First-principles data

The point defect Auᵢ in ordered Hf₀.₅Zr₀.₅O₂ in P2₁ (chemically ordered alloy) was studied in HSE06 (remark: a lower state may be missing; the carriers may be the host's own; a charge may not be stable; a further charge may be stable; this method missed its lab check), where its highest stable charge equals 4 e.
Within HSE06, the point defect Ca_{In} in bixbyite In₂O₃ in Ia-3 (Wyckoff 24d, CN = 6 (O), d_avg = 2.19 Å) (remark: not checked against measurements) is found to have a highest stable charge of 1 e and a lowest stable charge of -1 e.
Within HSE06, the point defect Ti_{Zn} in cubic ZnS (remark: this method missed its lab check) is found to have a highest stable charge of 2 e and a lowest stable charge of 0.00 e.
Within r²SCAN+rVV10 with HSE06 band edges, the point defect P_{Al} in ordered AlSb₀.₇₅As₀.₂₅ in P-43m (chemically ordered alloy) (remark: a charge may not be stable) is found to have a highest stable charge of 2 e.
Within DD-RSH-CAM, the point defect Sc_{Mg} in ordered Mg₀.₇₅Cd₀.₂₅Te in P-43m (chemically ordered alloy) (remark: a further charge may be stable; this method missed its lab check) is found to have a highest stable charge of 1 e and a lowest stable charge of 0.00 e.
The point defect Ce_{Si} in ordered Ge₀.₂₅Si₀.₇₅ in P-4m2 (ordered alloy, Wyckoff 2g, site coordination 2 Si + 2 Ge, d_avg = 2.38 Å) was studied in DD-RSH-CAM (remark: this method missed its lab check), where its highest stable charge equals 1 e and its lowest stable charge equals -1 e.
Within DD-RSH-CAM, the point defect Li_{Y} in YAG (Al₅Y₃O₁₂) (remark: a further charge may be stable) is found to have a highest stable charge of 1 e and a lowest stable charge of -2 e.
The point defect Ag_{C} in Si₂CN₄ in Aea2 was studied in HSE06 (remark: a further charge may be stable), where its highest stable charge equals 1 e and its lowest stable charge equals -3 e.